Simulation summary

[r²SCAN+rVV10 with HSE06 band edges] orthorhombic Sr2ZnP2 (Ibam), La dopant on a Sr site, at the allowed chemical potentials that minimize its formation energy: energy of formation for net charge +1 with the electron chemical potential at the VBM = -0.32 eV, energy of formation for net charge 0 with the electron chemical potential at the VBM = 1.05 eV
[hybrid DFT (HSE06)] ScAlO3 perovskite (Pnma), Zr on Sc's site (remark: further charges may be stable): transition level ε(0/+) measured from the VBM = 5.68 eV, transition level ε(0/+) measured down from the CBM = 0.89 eV
[DFT (r2SCAN)] orthorhombic ZnSnAsP(011) surface (I212121), terminated by a half-occupied layer of As over Zn: mean E_surf = 0.82 J m⁻², unoccupied surface-state position below the conduction band edge = 0.40 eV, average isotropic surface stress (positive = tensile) = 1.6 N/m
[r²SCAN+rVV10 with HSE06 band edges] zinc-blende MgSe (F-43m), interstitial H: full width at half maximum of the emission band at room temperature for electron capture at charge 0 = 0.57 eV
[r²SCAN with HSE06 band edges] hexagonal-diamond germanium (P63/mmc), substitutional In atom: transition level ε(-/0) measured from the VBM = 0.02 eV, transition level ε(-/0) measured down from the CBM = 0.37 eV; vs measured: Ge (diamond, Fd-3m): defect level above the valence band = 0.0112 eV (for In, acceptor), defect level above the valence band = 0.0112 eV (for In, acceptor, substitutional)
[r²SCAN with HSE06 band edges] orthorhombic Sr2ScGaO5, Ga-site vacancy (remark: further charges may be stable): transition level ε(2-/0) measured from the VBM = 1.61 eV, transition level ε(2-/0) measured down from the CBM = 2.89 eV, transition level ε(3-/2-) measured from the VBM = 1.91 eV, transition level ε(3-/2-) measured down from the CBM = 2.60 eV
[r²SCAN with HSE06 band edges] walstromite (BaCa2Si3O9), Ca antisite on the Ba site, at the allowed chemical potentials that minimize its formation energy: defect formation energy E^f for a mid-gap Fermi level = 0.33 eV
[DFT (r2SCAN)] cubic Cr3Al(110) surface (Pm-3n), terminated by 2 Cr over Cr and, on the other side, terminated by 2 Al over 2 Cr: mean E_surf = 2.01 J m⁻², average isotropic surface stress (positive = tensile) = 0.9 N/m
[r²SCAN+rVV10] orthorhombic GeSbTe (Pnna): exfoliation energy = 19.5 meV Å⁻², E_exf = 100 meV atom⁻¹, monolayer ionization energy = 5.22 eV
[DFT (r2SCAN)] tetragonal La4HfN5(130) surface (I4), terminated by N over La4HfN3: direction-averaged surface stress (tensile positive) = 1.6 N/m
[hybrid DFT (HSE06)] ilmenite-type zinc metatitanate, Al dopant on a Zn site (remark: further charges may be stable): ZPL (h⁺ capture at q = 0) = 4.08 eV, reorganization energy for hole capture by the q = 0 defect = 0.94 eV, mean energy of the phonons coupled to hole capture by a centre of charge 0 = 73 meV, HR factor S, lower limit (h⁺ capture, charge state 0) = 13.0, classical hole capture barrier (q = 0) = 2.61 eV, peak photon energy emitted if hole capture by the 0 charge state is radiative = 3.14 eV
[r²SCAN with HSE06 band edges] orthorhombic ordered MgSe0.8S0.2 (Immm), N dopant on a S site (remark: further charges may be stable): number of unpaired electrons (q = 0) = 1, number of unpaired electrons (q = -1) = 0.00
[r²SCAN+rVV10] Sb1.75Cr0.25S3 (P1), random alloy (remark: The cell didn't keep the structure that is given, since its atoms moved up to 1.2 Å from their sites, so its values are those of a distorted form): enthalpy of mixing = 33.7 meV atom⁻¹, regular-solution interaction parameter = 0.771 eV per shared site, net spin magnetic moment per atom = 0.15 μ_B/atom, calculated density = 4.36 g/cm³, volume in excess of the Vegard's law prediction = 2.2 %
[hybrid DFT (HSE06)] CuInHfS4 (Imma), In on Cu's site (remark: further charges may be stable): transition level ε(+/2+) measured from the VBM = 1.26 eV, transition level ε(+/2+) measured down from the CBM = 0.04 eV, transition level ε(0/+) measured from the VBM = 1.29 eV, transition level ε(0/+) measured down from the CBM = 0.01 eV
[r²SCAN+rVV10] HfZrBi4 (P2/m): d_interlayer (bulk) = 8.76 Å, distance of closest approach between atoms of different layers = 4.25 Å
[hybrid DFT (HSE06)] trigonal Cd2GeBr6 (P-31m): calculated energy band gap of an isolated layer = 4.01 eV